With SevenNet-0 (machine-learned potential), we obtain for Sr2LaSnO (space group P4/mmm) an elastic constant C44 of 21.96 GPa, a Poisson's ratio (Hill average) of 0.317, a longitudinal speed of sound in a polycrystal of 3.787 km/s, a transverse speed of sound in a polycrystal of 1.961 km/s and an elastic Debye temperature of 217.5 K.
With MACE-MPA-0 (machine-learned potential), we obtain for LaHfBiO$_6$ (space group P312) an elastic constant C44 of 51.04 GPa, a Poisson's ratio (Hill average) of 0.330, a longitudinal speed of sound in a polycrystal of 4.923 km/s, a transverse speed of sound in a polycrystal of 2.482 km/s and an elastic Debye temperature of 332.8 K.
Calculations on Zr$_4$FeGa (space group P4/mcc) with PET-OMat-S (machine-learned potential) yield an elastic constant C44 of 52.03 GPa, a Poisson's ratio (Hill average) of 0.320, a longitudinal speed of sound in a polycrystal of 4.661 km/s, a transverse speed of sound in a polycrystal of 2.396 km/s and an elastic Debye temperature of 295.6 K.
Calculations on Sr$_2$AuCuP$_2$ (space group P$\bar{6}$m2) with PET-OMat-S (machine-learned potential) yield an elastic constant C44 of 32.44 GPa, a Poisson's ratio (Hill average) of 0.259, a longitudinal speed of sound in a polycrystal of 4.244 km/s, a transverse speed of sound in a polycrystal of 2.419 km/s and an elastic Debye temperature of 283.8 K.
With PET-OMat-S (machine-learned potential), we obtain for Ag$_4$TiTe$_4$ (space group I$\bar{4}$2m) an elastic constant C44 of 13.11 GPa, a Poisson's ratio (Hill average) of 0.335, a longitudinal speed of sound in a polycrystal of 2.904 km/s, a transverse speed of sound in a polycrystal of 1.446 km/s and an elastic Debye temperature of 155.4 K.
With PET-OMat-S (machine-learned potential), we obtain for TaRe2Ga (space group P4/mmm) an elastic constant C44 of 140.1 GPa, a Poisson's ratio (Hill average) of 0.348, a longitudinal speed of sound in a polycrystal of 4.626 km/s, a transverse speed of sound in a polycrystal of 2.235 km/s and an elastic Debye temperature of 299.3 K.
Calculations on ScInAl$_2$N$_4$ (space group P4/mmm) with PET-MAD-S 1.6 (machine-learned potential) yield an elastic constant C44 of 204.2 GPa, a Poisson's ratio (Hill average) of 0.202, a longitudinal speed of sound in a polycrystal of 8.953 km/s, a transverse speed of sound in a polycrystal of 5.470 km/s and an elastic Debye temperature of 826.2 K.
Calculations on BeCu$_2$PbTe$_4$ (space group I$\bar{4}$) with PET-MAD-S 1.6 (machine-learned potential) yield an elastic constant C44 of 23.77 GPa, a Poisson's ratio (Hill average) of 0.332, a longitudinal speed of sound in a polycrystal of 3.324 km/s, a transverse speed of sound in a polycrystal of 1.668 km/s and an elastic Debye temperature of 183.2 K.